Calculated properties

compound & space group & case & theory & remark & result \\
\hline
hydroxylated hexagonal La$_{2}$O$_{3}$(0001) surface with 10.0 OH/nm² & - & band of the bend of OH bonded to Hf and two La (the highest in wavenumber of 3 such; one mode per cell) at the reacting site before the step O-H* + O-HfCl3* → (O)2HfCl2* + HCl (earlier: HfCl4 binds at O-H and loses Cl as HCl), 1.2 nm² supercell & r2SCAN+rVV10 & such values missed their lab check in r2SCAN+rVV10; one of several forms of this termination & band position (harmonic approximation) 851 cm⁻¹; harmonic frequency with H replaced by D 619 cm⁻¹ \\
the second transition state in the aqueous oxidation of the Si-As bond of SiH2(OH)-AsH2 (a cluster model of arsenic-doped silicon) by H2SO5 & - & 3 further explicit waters, etchant at 1 mol/L, its parts already together, multistep oxidation; at this point: Si-O forms and Si-As breaks & B3LYP-D4/C-PCM & - & length of the Si–As bond to the leaving group 2.447 Å; imaginary-mode frequency ν$_{i}$ (magnitude) 129 cm⁻¹; Si-O distance (forming bond) 2.144 Å; forming bond–leaving group bond angle 77 deg \\
amorphous In-Ga-Zn-O (In:Ga:Zn = 2:1:2) & - & Zn atom (bonded to 4 O; 3.64 Å from the defect) at an O vacancy with one H 2.1 Å away (charge -1; as H on metal; the missing O was bonded to 3 In and 1 Zn; the metals nearest to the vacant site are Zn at 1.7 Å, In at 1.7 Å, In at 2.1 Å, In at 2.6 Å and Zn at 3.6 Å) & r2SCAN & not checked against measurements; a learned potential made the glass; it may ionize in a larger cell; metals trap two of the electrons, and in HSE06 such forms are almost never as stable as charge +1; without the cell's charged background, about 0.2 eV higher per unit of positive charge; with the core hole its sign may differ & initial-state Zn 1s core-level binding energy shift relative to the Zn average in the defect-free film 0.02 eV; Zn 1s binding energy shift in the initial-state approximation, relative to the same atom without the defect -0.02 eV \\
(100)-oriented LiF surface & - & ligand transfer F* + HCOOH → HCOO* + HF, which hands HCOO to a top Li atom (originally bonded to 5 F), surface unit cell of 1.18 nm² & r2SCAN+rVV10 & this method missed its lab check on barriers; a lower path may exist; no saddle was found; the ligand ends on another atom & ΔE‡ relative to the adsorbed state 1.25 eV \\
a Ga dangling bond (backed by three N) near the interface of SiO2 on the polar faces of GaN & - & 0.7 Å into the GaN from interface 1, the Ga face, (0001), of GaN against SiO2, total charge 0, reaction: among the atoms of Ga-H + HF, a step that breaks Ga-H and F-H and forms Ga-F, Ga-H and H-H & HISS & one path at one site in one model; an end point may not be fully relaxed; the path dips below its end; not checked against measurements & product-state energy referenced to the isolated neutral passivated defect and gaseous HF -0.44 eV \\
amorphous InGaZnO4 of low density (5.24 g/cm³) & - & hydroxyl's O at interstitial H (charge +1) & r2SCAN with half a core hole & such values missed their lab check; a learned potential made the glass; some sites aren't minima in HSE06; some sites include a lasting rearrangement of the glass & displacement of the oxygen K-edge absorption threshold energy from the same atom's defect-free value, maximum over 36 sites 2.92 eV; 1σ width of the distribution of O K-edge absorption onset shifts over 36 sites 0.35 eV; shift in the O K-edge absorption threshold from that of the same atom with no defect, average of the 5 sites with bonds to 1 gallium and 1 zinc atoms 1.93 eV; shift of the O K-edge absorption onset relative to the same atom without the defect, mean over the 4 sites bonded to 2 In 2.04 eV; shift in the O K-edge absorption threshold from that of the same atom with no defect, average of the 6 sites with bonds to 2 indium and 1 zinc atoms 2.19 eV; shift in the O K-edge absorption threshold from that of the same atom with no defect, average of the 5 sites with bonds to 1 indium and 1 gallium atoms 2.44 eV \\
reaction Cu(dmap)* → Cu(CH3N(CH3)CH2C(CH3)O)* + H* on Al/Cu-terminated θ-CuAl2(101) & - & dmap: 1-dimethylamino-2-propoxide & optB88-vdW//rev-vdW-DF2 & the same calculation in rev-vdW-DF2 missed its lab check; the barrier may be too low, as DFT didn't follow the whole path & barrier height from the adsorbed reactant to the transition state 1.74 eV \\
Si-N bond breaking by acid hydrolysis (H$_{3}$O⁺ in water, Si3N4 cluster model SiF$_{3}$-NHSiF$_{3}$) & - & microsolvated by 3 extra waters, 1 mol/L etchant, associative route & ωB97M-V/C-PCM//B3LYP-D4 & this method missed its lab check; probably too high, as the hydronium must stay beside the bond & Gibbs free energy change at 25 °C on going from the separated reactants to transition state 4 (breaking of the Si-N bond) 38.7 kJ mol⁻¹; Gibbs energy ΔG of the post-reactive complex relative to the reactants at infinite separation (25 °C) 22.0 kJ mol⁻¹ \\
wurtzite AlN & P63mc & Hf on Al's site next to Li on Al's site, charge 0, spin 1/2, about C1 symmetry, nucleus: Al with 4 N at 1.87 to 1.89 Å, 1.89 Å from the atom with the most spin, the higher in isotropic coupling's size of 2 such & DD-PBE0 on HSE06 geometries & - & ²⁷Al C$_{Q}$ 3.94 MHz; net spin within the atom's Voronoi cell -0.002 electrons \\
tetragonal moly disilicide & I4/mmm & bound S–vacancy pair, with the vacancy on the Si site, & r2SCAN & not checked against measurements & base-10 logarithm of the number of vacancies per host atom needed to bind half of the sulfur atoms at 100 °C -97.9; base-10 logarithm of the number of vacancies per host atom needed to bind half of the sulfur atoms at 400 °C -54.2; base-10 logarithm of the number of vacancies per host atom needed to bind half of the sulfur atoms at 800 °C -34.0 \\
cubic trinickel silicide & Pm$\bar{3}$m & Ru diffusion by exchange with a vacancy, substitutional on the Ni site, paired with a Ni vacancy, chemical potentials limited by the elemental phases or spontaneous vacancy formation, competing compounds neglected & PBEsol on r2SCAN geometries & the same calculation in r2SCAN missed its lab check; an upper bound; diffusion in real samples may be far faster & Q with thermal equilibrium vacancies (Ni-rich limit) 2.82 eV; Q with thermal equilibrium vacancies (Si-rich limit) 2.11 eV \\
Y-doped m-ZrO$_{2}$ (P21/c), 12.5 cat% Y, with 3.12% compensating O vacancies & - & epitaxially strained to the (001) plane of the polar phase at +2% biaxial strain, in its own lowest-energy orientation, single Zr$_{28}$Y$_{4}$O$_{62}$ SQS & r2SCAN & not checked against measurements & calculated bandgap (counting any defect levels) 4.00 eV \\